DFT results

- defect chalcopyrite HgAl2S4(100) surface: r2SCAN meta-GGA E_vac − E_VBM 6.7 eV
- TaSiAs (P4/nmm): Ziman's formula (on r2SCAN's electron-phonon coupling, with PBEsol's spin-orbit correction) r2SCAN phonon-limited temperature coefficient of resistivity α at room temperature with any correction for spin-orbit coupling 0.378 % per K